Simulation summary

CsBiSe2 (R-3m) by r2SCAN+rVV10 => field gradient Vzz (Cs) -13.5 ×10²¹ V/m², field gradient's asymmetry (Cs) 0.00, quadrupole coupling size (Cs) 1.12 MHz, highest NQR line (Cs) 0.240 MHz, field gradient Vzz (Bi) 1.60 ×10²¹ V/m², field gradient's asymmetry (Bi) 0.00
CsKNa2S2 (P4mm) by HSE06 => calculated least direct gap 3.48 eV, calculated band gap with spin-orbit coupling 3.34 eV
Ba3Ag4Sn4 (Immm) by r2SCAN => states at the Fermi level 0.47 per eV per atom
K3CeU2O9 (P3m1) by r2SCAN+U => volume 16.1 Å³ per atom